{"compound": "MgHf2Rh4Zn", "space_group": "R-3m", "method": "r²SCAN", "principal EFG component V_zz at the Mg site [×10²¹ V/m²]": 0.03, "principal EFG component V_zz at the Hf site [×10²¹ V/m²]": 0.26, "EFG asymmetry parameter η at the Hf site": 0.00, "magnitude of C_Q(Hf) [MHz]": 20.9, "highest-frequency Hf NQR line [MHz]": 4.47, "principal EFG component V_zz at the Zn site [×10²¹ V/m²]": -0.04}
{"compound": "Ca3CuPt", "space_group": "#59", "method": "r²SCAN", "remark": "metallic, and in good metals electrons carry most of the heat", "B/G": 3.37, "longitudinal speed of sound [km/s]": 3.25, "shear wave velocity [km/s]": 1.50, "mean sound speed [km/s]": 1.69, "Debye characteristic temperature [K]": 170, "amorphous limit of the lattice thermal conductivity [W/mK]": 0.40}
{"compound": "C24H18CuN2O8", "space_group": "P-1", "method": "HSE06", "highest Cu on-site moment magnitude within atom-centered spheres [μ_B]": 0.73}
{"compound": "LaNiNpO6", "space_group": "P-31c", "method": "r²SCAN+U", "energy above the ground-state hull [meV/atom]": 31, "crystal density [g/cm³]": 6.84, "ΔH_f (incl. SOC) [eV per atom]": -2.800}
{"compound": "PdZr3", "space_group": "#63", "method": "r²SCAN", "g(E_F) [per eV per atom]": 1.04}
{"compound": "BiOS", "space_group": "I4/mmm", "method": "r²SCAN+rVV10", "remark": "elastically unstable", "C11 [GPa]": 155, "C12 [GPa]": 89.4, "C13 [GPa]": 41.5, "C33 [GPa]": 124, "C44 [GPa]": -3.7, "C66 [GPa]": 73.7}
{"compound": "beta-SV3", "method": "r²SCAN", "vanadium 3d occupation number per atom": 4.1, "occupied V 3d band center relative to the Fermi level [eV]": -1.99, "sulfur 3p occupation number per atom": 4.4, "occupied S 3p band center relative to the Fermi level [eV]": -7.09}
{"compound": "CoNiZn2", "space_group": "#139", "method": "r²SCAN", "shear modulus G [GPa]": 59.4, "elastic modulus [GPa]": 158, "Poisson's ratio (μ)": 0.33, "crystal density [g/cm³]": 8.65, "inverse volume compressibility [GPa]": 153, "universal elastic anisotropy index": 4.2}
{"compound": "Ba2GaGeP", "space_group": "#11", "method": "HSE06", "theoretical minimum direct band gap [eV]": 0.63, "theoretical SOC-corrected band gap [eV]": 0.36, "theoretical direct band gap with SOC [eV]": 0.65}
{"compound": "InPt4Ti", "space_group": "#63", "method": "r²SCAN", "mean imaginary part of the interband dielectric function from 800 to 2500 nm": 35}
{"compound": "Sn2Sr3", "space_group": "#96", "method": "HSE06", "theoretical bandgap [eV]": 0.58}
{"compound": "Co2ZrSi", "space_group": "Cmcm", "method": "r²SCAN", "theoretical minimum direct band gap [eV]": 0.38}
{"compound": "BiRuSbO6", "space_group": "P-31c", "method": "r²SCAN", "magnitude of the Ru spin magnetic moment with spin-orbit coupling [μ_B]": 1.12}
{"compound": "Ba5In2P6", "space_group": "#55", "method": "r²SCAN+rVV10", "C44 [GPa]": 26.0, "C55 [GPa]": 28.4, "C66 [GPa]": 27.2}
{"compound": "Cl6Pu", "space_group": "#148", "method": "r²SCAN+rVV10", "total magnetic moment per atom [μB/atom]": 0.29}
{"compound": "CrFe3Ir4", "space_group": "I4/mmm", "method": "r²SCAN", "DOS at E_F with SOC [per eV per atom]": 0.61, "cohesive energy including spin-orbit coupling [eV per atom]": 5.54}